Simulation summary

Crystal	Case	Functional	Remark	Si 2p3/2 binding energy shift relative to Si bonded to 3 Cl and Si in gas-phase Si$_2$Cl$_6$ [eV]
amorphous SiO$_2$ after drying, with 1.4 free OH/nm² and exposed, strained Si centers	Si atom (in Cl5Si2; bonded to 2 Cl and Si, and to O of the surface) of reacted Si2Cl6 (split into Cl5Si2 (on O) and Cl (on Si)), at a coverage of 0.69/nm²	PBEsol ΔSCF on r²SCAN+rVV10 geometries	not checked against measurements; one small patch, and a learned potential made the glass; the surface is metastable, as it has a lower form; other products may be lower	-0.66